Calculated properties

1. CaGaI3 [C2/m, no. 12]: PET-OMAD-S (machine-learned potential) ΔEf -1.20 eV/atom
2. BaCuCrS3 [P21/m]: SevenNet-0 (machine-learned potential) ΔEf -1.06 eV/atom
3. S6SeTeW4 [Pm, no. 6]: optB88-vdW ΔEf -0.90 eV/atom
4. Ge2Mg3O12Si2Zn [P1, no. 1]: GGA-PBEsol ΔEf -2.42 eV/atom
5. AgAu2 [Pnma, no. 62]: WC (remark: doubtful: it includes the strain energy of another functional's geometry) ΔEf -0.05 eV/atom
6. CsRb2S2Se2Ta [Fmm2, no. 42]: AM05 ΔEf -1.15 eV/atom
7. BiK2S2SbSe2 [Cm, no. 8]: GGA-PBEsol ΔEf -0.75 eV/atom
8. AgAu3La4 [Pm, no. 6]: GGA-PBEsol ΔEf -0.66 eV/atom